Calculated properties

Task: estimate the PBEsol+U result for Ti5Se4 in I4/m.
Answer: density of states within about 0.4 eV of the Fermi energy 0.743 states/eV per atom

Q: What does PET-OMat-S (machine-learned potential) give for the (110) surface of MgAg2In in Fm-3m (4.7 Å film)?
A: The specific surface energy is 0.60 J/m2.

Task: estimate the HSE result for As substituting for O (site 4 of 4) in La3InO6 in Cmc21 (1 in 24).
Answer: theoretical width of the largest electronic gap close to EF 1.592 eV, theoretical ε(lowest unoccupied) − ε(highest occupied) 1.592 eV, total spin moment per cell 1 μB and largest local spin magnetic moment μ_spin 0.465 μB

Task: estimate the PET-OMat-S (machine-learned potential) result for a MoPAs(110) slab in C2/m (5.9 Å film).
Answer: specific surface energy 1.21 J/m2